- dissociative ionization of gaseous CF<sub>3</sub>CHFCHF<sub>2</sub> to CHF<sub>2</sub>CHF⁺ + CF<sub>3</sub> + 2e⁻ by electron impact, parent molecule: 1,1,1,2,3,3-hexafluoropropane: ωB97M-V//ωB97X-D3(BJ) thermochemical threshold at 0 K 13.24 eV
- the gas-phase dissociative electron attachment e⁻ + MgH2 → MgH⁻ + H: r²SCAN-D4//ωB97X-D3(BJ) (remark: not checked against measurements) thermochemical threshold at 0 K 2.13 eV
- the gas-phase dissociative electron attachment e⁻ + GeH2(NMe2) → GeH2 + NMe2⁻: PBE0-D3(BJ)//ωB97X-D3(BJ) (remark: not checked against measurements) thermochemical threshold at 0 K 1.73 eV
- BH(PH<sub>3</sub>) + H⁻ channel of DEA to gaseous BH<sub>2</sub>(PH<sub>3</sub>): CCSD(T)//ωB97X-D3(BJ) (remark: not checked against measurements) thermochemical threshold at 0 K 3.47 eV
- the gas-phase ion-pair formation e⁻ + Ir(EtCp)(CO) → Ir(CO)⁺ + EtCp⁻ + e⁻: r²SCAN-D4//ωB97X-D3(BJ) (remark: not checked against measurements; a ground state's spin is unsure) thermochemical threshold at 0 K 10.40 eV
- dissociative (e,2e) reaction of gas-phase SiClBr<sub>2</sub>I leading to neutral SiClBr<sub>2</sub> and the I⁺ ion: PBE0-D3(BJ)//ωB97X-D3(BJ) (remark: not checked against measurements) thermochemical threshold at 0 K 13.33 eV
- VO(OH)<sub>2</sub>⁻ formation through loss of neutral OH in DEA to gaseous VO(OH)<sub>3</sub>: r²SCAN-D4//ωB97X-D3(BJ) (remark: not checked against measurements) thermochemical threshold at 0 K 3.29 eV
- dissociative ionization of gaseous FeF<sub>2</sub>(CO)<sub>2</sub> to FeF<sub>2</sub>(CO)⁺ + CO + 2e⁻ by electron impact: B2GP-PLYP-D3(BJ)//ωB97X-D3(BJ) (remark: not checked against measurements) thermochemical threshold at 0 K 10.37 eV
- the gas-phase dissociative electron attachment e⁻ + SbOBr3 → SbBr3⁻ + O: ωB97M-V//ωB97X-D3(BJ) (remark: not checked against measurements) thermochemical threshold at 0 K 0.23 eV
- the gas-phase dissociative ionization e⁻ + Cp → C5H4⁺ (SMILES [C]1C=CC=C1) + H + 2 e⁻, parent molecule: cyclopentadienyl radical: PBE0-D3(BJ)//ωB97X-D3(BJ) (remark: not checked against measurements) thermochemical threshold at 0 K 13.20 eV
- the gas-phase dissociative ionization e⁻ + CF3CHFCHF2 → CHF2CHCF3 + F⁺ + 2 e⁻, parent molecule: 1,1,1,2,3,3-hexafluoropropane: ωB97M-V//ωB97X-D3(BJ) thermochemical threshold at 0 K 22.13 eV
- TaO⁻ formation through loss of neutral OH in DEA to gaseous TaO(OH): ωB97M-V//ωB97X-D3(BJ) (remark: not checked against measurements; spin-contaminated) thermochemical threshold at 0 K 4.20 eV
- gas-phase negative ion formation via e⁻ + PCl<sub>2</sub> → PCl⁻ + Cl: PBE0-D3(BJ)//ωB97X-D3(BJ) (remark: not checked against measurements) thermochemical threshold at 0 K 2.29 eV
- gas-phase dissociative ionization e⁻ + ZrCl2(NEtMe) → ZrCl2 + NEtMe⁺ (rearranged) + 2 e⁻: r²SCAN-D4//ωB97X-D3(BJ) (remark: not checked against measurements) thermochemical threshold at 0 K 9.31 eV
- electron-induced dipolar dissociation of gaseous SnHCl<sub>3</sub> into Cl⁻ and SnHCl<sub>2</sub>⁺: CCSD(T)//ωB97X-D3(BJ) (remark: not checked against measurements) thermochemical threshold at 0 K 8.45 eV
- gas-phase dissociative electron attachment e⁻ + SiCpMe2 → SiCpMe + CH3⁻: ωB97M-V//ωB97X-D3(BJ) (remark: not checked against measurements) thermochemical threshold at 0 K 1.96 eV
- the gas-phase ion-pair formation e⁻ + TaH → Ta⁺ + H⁻ + e⁻: B2GP-PLYP-D3(BJ)//ωB97X-D3(BJ) (remark: not checked against measurements; includes a large, rough spin-orbit shift; a ground state's spin is unsure; an atom's spin-orbit lowering may be too small) thermochemical threshold at 0 K 9.38 eV
- gas-phase ion-pair formation e⁻ + Si(OH)2(OMe) → Si(OH)2⁺ + OCH3⁻ + e⁻: ωB97M-V//ωB97X-D3(BJ) (remark: not checked against measurements) thermochemical threshold at 0 K 10.28 eV
- the gas-phase dissociative electron attachment e⁻ + CF3CH=CHF → CHFCHCF2⁻ + F, parent molecule: (E)-1,3,3,3-tetrafluoropropene: CCSD(T)//ωB97X-D3(BJ) (remark: not checked against measurements) thermochemical threshold at 0 K 4.11 eV
- gas-phase ion-pair formation e⁻ + SnCl3(NEtMe) → SnCl2(NEtMe)⁺ + Cl⁻ + e⁻: ωB97M-V//ωB97X-D3(BJ) (remark: not checked against measurements) thermochemical threshold at 0 K 7.63 eV
- the gas-phase ion-pair formation e⁻ + GaMe(NH2) → Ga(NH2)⁺ + CH3⁻ + e⁻: r²SCAN-D4//ωB97X-D3(BJ) (remark: not checked against measurements) thermochemical threshold at 0 K 9.76 eV
- gas-phase dissociative ionization e⁻ + AlMe(NH3) → AlMe + NH3⁺ + 2 e⁻: r²SCAN-D4//ωB97X-D3(BJ) (remark: not checked against measurements) thermochemical threshold at 0 K 10.42 eV
- the gas-phase dissociative ionization e⁻ + Hf(MeCp)2Me(OMe) → Hf(MeCp)2(OMe)⁺ + CH3 + 2 e⁻: ωB97M-V//ωB97X-D3(BJ) (remark: not checked against measurements) thermochemical threshold at 0 K 8.11 eV
- gas-phase negative ion formation via e⁻ + OsO<sub>2</sub>Cl<sub>2</sub> → OsOCl<sub>2</sub>⁻ + O: B2GP-PLYP-D3(BJ)//ωB97X-D3(BJ) (remark: not checked against measurements) thermochemical threshold at 0 K 2.68 eV
- gas-phase dissociative electron attachment e⁻ + Nb(NtBu)Cl2 → Nb(NtBu)Cl + Cl⁻: PBE0-D3(BJ)//ωB97X-D3(BJ) (remark: not checked against measurements) thermochemical threshold at 0 K 1.38 eV
- gas-phase dissociative electron attachment e⁻ + SnMeI2 → SnI2⁻ + CH3: ωB97M-V//ωB97X-D3(BJ) (remark: not checked against measurements) thermochemical threshold at 0 K -0.80 eV
- gas-phase dissociative electron attachment e⁻ + CHF=CH → CHF + CH⁻, parent molecule: 2-fluorovinyl radical: r²SCAN-D4//ωB97X-D3(BJ) (remark: not checked against measurements) thermochemical threshold at 0 K 5.24 eV
- gas-phase ionizing electron–SiH<sub>2</sub>(C<sub>2</sub>H<sub>4</sub>) collision yielding H + SiH(C<sub>2</sub>H<sub>4</sub>)⁺ + 2e with the ion in a rearranged structure: B2GP-PLYP-D3(BJ)//ωB97X-D3(BJ) (remark: not checked against measurements) thermochemical threshold at 0 K 10.56 eV
- gas-phase dissociative electron attachment e⁻ + SbH2(SMe) → SbH(SMe) + H⁻: ωB97M-V//ωB97X-D3(BJ) (remark: not checked against measurements) thermochemical threshold at 0 K 1.89 eV
- gas-phase dissociative ionization e⁻ + AlBr3(PMe3) → AlBr3⁺ + PMe3 + 2 e⁻: PBE0-D3(BJ)//ωB97X-D3(BJ) (remark: not checked against measurements) thermochemical threshold at 0 K 12.00 eV
- gas-phase dissociative ionization e⁻ + Si(OMe)3(OiPr) → Si(OMe)2(OiPr) + OCH3⁺ (rearranged) + 2 e⁻: B2GP-PLYP-D3(BJ)//ωB97X-D3(BJ) (remark: not checked against measurements) thermochemical threshold at 0 K 12.49 eV
- gas-phase dipolar dissociation e⁻ + TaCl<sub>5</sub>(PH<sub>3</sub>) → TaCl<sub>5</sub>⁻ + PH<sub>3</sub>⁺ + e⁻: B2GP-PLYP-D3(BJ)//ωB97X-D3(BJ) (remark: not checked against measurements) thermochemical threshold at 0 K 7.99 eV